First-principles data

crystal; symmetry; system; method; remark; result
CoSi; P213; free-standing 0.22 nm thick (100) film, 4 atomic layers, both faces Co/Si-terminated and cut 0.87 Å above the next Co/Si layer, 300 K, current along the less conductive in-plane <100> axis; RPBE on rescaled r²SCAN geometries; "not checked against measurements; the relaxation wasn't fully converged; functionals differ widely on its moments"; "ballistic conductance per unit width 2.65 G₀/nm; ballistic conductance per unit area 0.921 ×10¹⁵ S/m²; conductance per unit cross section relative to bulk in the ballistic limit 12.2; σ/σ_bulk (same constant τ) 39.3; percentage of ballistic conductance carried by majority-spin electrons 56 %"
clean tungsten (110) surface; -; "reaction W-[C2H6Si]* + HfCl4 → W-HfCl3* + [C2H6Si]Cl* at a full inhibitor layer of dichlorodimethylsilane (bound by SiMe2Cl2 → SiC2H6* + 2 Cl*; 2.0 per nm²), supercell area 1.48 nm², p_gas = 10 Pa"; transition-state theory on rev-vdW-DF2//r²SCAN+rVV10; "not checked against measurements; from a constrained structure, not a true saddle; the product can fall back, so it assumes a further step that takes 1 s; with estimated vibrations"; "log10(r_net / s⁻¹) per site at 150 °C, competing reactions neglected -25.5; log10(r_net / s⁻¹) per site at 250 °C, competing reactions neglected -23.3; log10(r_net / s⁻¹) per site at 350 °C, competing reactions neglected -21.8"